First-principles data

Task: estimate the DFT (PBEsol) result for the (001) NbAu2 surface (I4/mmm, tetragonal) (12.1 Å film) (remark: doubtful).
Answer: DOS within ~0.2 eV of EF 0.747 states/eV per atom

Task: estimate the MS-B86bl result for the (10-10) CaMgPt2Al2 surface (P-3m1, trigonal) (15.2 Å film) (remark: doubtful).
Answer: DOS within ~0.2 eV of EF 0.445 states/eV per atom

Task: estimate the DFT (PBEsol) result for Zr2MoGe2 (P4/mbm, tetragonal).
Answer: DOS within ~0.2 eV of EF 0.334 states/eV per atom

Q: What does N12 give for the (10-10) Sc4IrCu2Zn surface (R-3m, rhombohedral) (6.6 Å film)?
A: The DOS within ~0.2 eV of EF is 0.841 states/eV per atom.

Task: estimate the hybrid DFT (HSE06) result for the (110) ScTi4In5 surface (P4/mmm, tetragonal) (8.5 Å film).
Answer: DOS within ~0.2 eV of EF 0.322 states/eV per atom

Q: What does DFT (r2SCAN) give for Hf3Mn2Pd (P4/mmm, tetragonal)?
A: The DOS within ~0.2 eV of EF is 0.378 states/eV per atom.

Q: What does HSE12+SOC give for ScZr2In3 (Cmmm)?
A: The DOS within ~0.2 eV of EF is 0.582 states/eV per atom.

Q: What does r²SCAN+SOC give for Ba2Ca3Ag2 (C2/m, monoclinic)?
A: The DOS within ~0.2 eV of EF is 0.859 states/eV per atom.

Task: estimate the hybrid DFT (HSE06) result for the (11-20) surface of BaAuGa2 (R-3m) (8.8 Å film).
Answer: DOS within ~0.2 eV of EF 0.376 states/eV per atom

Task: estimate the r²SCAN+rVV10 result for the (100) surface of ScNbSi (P4/nmm) (9.6 Å film).
Answer: DOS within ~0.2 eV of EF 1.052 states/eV per atom

Q: What does hybrid DFT (HSE06) give for a (100) slab of iron monoboride (FeB) (Cmcm, orthorhombic) (8.5 Å film)?
A: The DOS within ~0.2 eV of EF is 0.233 states/eV per atom, the DOS spin polarization near EF is 2.09 % and the maximum local spin moment is 2.690 Bohr magnetons.

Task: estimate the GAM result for the (101) Ta3WRu2 surface (P4/mmm, tetragonal) (12.0 Å film).
Answer: DOS within ~0.2 eV of EF 0.835 states/eV per atom

Task: estimate the DFT (r2SCAN) result for a (100) film of W3MoC4 (about 7 Å thick ({11-20} on the underlying hexagonal axes), with Nb for the outermost Mo) (remark: doubtful).
Answer: DOS within ~0.2 eV of EF 0.422 states/eV per atom

Task: estimate the GAM result for the (110) RuPt8 surface (I4/mmm, tetragonal) (5.9 Å film).
Answer: DOS within ~0.2 eV of EF 1.763 states/eV per atom

Q: What does hybrid DFT (HSE06) give for the (001) Pd2Au2AgCu2 surface (C2/m, monoclinic) (5.9 Å film) (remark: doubtful)?
A: The DOS within ~0.2 eV of EF is 0.212 states/eV per atom.

Task: estimate the hybrid DFT (HSE06) result for Ca2Ag6Zn (P-3m1, trigonal) (remark: doubtful).
Answer: DOS within ~0.2 eV of EF 0.196 states/eV per atom

Q: What does HSE12s give for the (110) Rh2ZnGe surface (Fm-3m, cubic) (6.3 Å film)?
A: The DOS within ~0.2 eV of EF is 0.382 states/eV per atom.

Task: estimate the DFT (PBEsol) result for Fe3Co2Pt (P-3m1).
Answer: DOS within ~0.2 eV of EF 1.054 states/eV per atom, DOS spin polarization near EF -72.88 %, elastic stiffness c11 351.9 GPa, elastic stiffness c12 160.2 GPa, elastic stiffness c13 132.8 GPa and elastic stiffness c33 385.6 GPa

Task: estimate the r²SCAN+rVV10 result for FeNi2 (Cmcm, orthorhombic).
Answer: DOS within ~0.2 eV of EF 0.643 states/eV per atom, DOS spin polarization near EF -56.58 % and maximum local spin moment 3.104 Bohr magnetons

Task: estimate the DFT (r2SCAN) result for the (100) TiTa8 surface (I4/mmm, tetragonal) (4.9 Å film) (remark: doubtful).
Answer: DOS within ~0.2 eV of EF 0.818 states/eV per atom

Task: estimate the hybrid DFT (HSE06) result for the (100) Ag5Cu2 surface (C2/m, monoclinic) (14.2 Å film).
Answer: DOS within ~0.2 eV of EF 0.233 states/eV per atom

Q: What does rev-vdW-DF2 give for the (001) surface of Au4Ag3In2 (C2/m) (8.4 Å film)?
A: The DOS within ~0.2 eV of EF is 0.369 states/eV per atom.

Q: What does DFT (r2SCAN) give for the (100) SrPtCuAs2 surface (P4/nmm, tetragonal) (8.7 Å film)?
A: The DOS within ~0.2 eV of EF is 0.354 states/eV per atom.

Q: What does DFT (r2SCAN) give for the (010) Al2B3As3Sb2 surface (Imm2, orthorhombic) (7.5 Å film) (remark: doubtful: the cells may differ in a second way, such as a distortion that only some of them made, so their differences needn't come from the stated change)?
A: The DOS within ~0.2 eV of EF is 0.180 states/eV per atom.